| Formula | Space group | Case | Method | Remark | Density of states within about 0.2 eV of the Fermi energy [states/eV per atom] |
|---|---|---|---|---|---|
| O3 Ti1 W1 | C2/m | (100) surface, 10.4 Å film | LDA+U | - | 0.507 |
| Ga2 La1 Zr2 | I4/mmm | (100) surface, 4.3 Å film | AM05 | - | 1.571 |
| beta-LiSn | I41/amd | (001) surface, 17.1 Å film | optB88-vdW | - | 0.440 |
| Ga3 Ir2 Ni1 Ti3 | P6̄2m | (101̄0) surface, 12.3 Å film | HSE06 | - | 0.325 |
| Ge2 Sn1 | Imma | - | OFR2 | - | 0.067 |
| La4ZnAl2 | R-3m | (10-11) surface, 13.4 Å film | PBEsol | - | 1.064 |
| NiCu4 | I4/m | - | OFR2 | - | 0.428 |
| Al1 In3 Sb4 | C2/m | (100) surface, 7.0 Å film | PBEsol | doubtful | 0.306 |
| Ag5 Ca1 Mg1 | I4̄m2 | - | PBEsol | doubtful | 0.396 |
| Au2ZnAl2 | Pmmn | - | HISS+SOC | - | 0.202 |
| Al3 Pd2 Sc3 Si1 | P6̄2m | - | r2SCAN+SOC | - | 0.372 |
| Nb1 Pd2 Pt4 | C2/m | (100) surface, 8.7 Å film | PBEsol | - | 0.847 |